When a single W adatom on the Cu(111) surface alloy with 25 at.% Mg in the outermost layer is calculated with transition-state theory on PBEsol with r2SCAN+rVV10's prefactor (remark: not checked against measurements; functionals disagree on its spin; the added element's arrangement is assumed; the prefactor is assumed, and may be tenfold off), the per-path rate constant for adatom exchange with a surface atom at 25 °C is 0.49 s⁻¹, the per-path rate constant for adatom exchange with a surface atom at 100 °C is 180 s⁻¹, the per-path rate constant for adatom exchange with a surface atom at 250 °C is 140000 s⁻¹ and the per-path rate constant for adatom exchange with a surface atom at 400 °C is 5.9e+06 s⁻¹.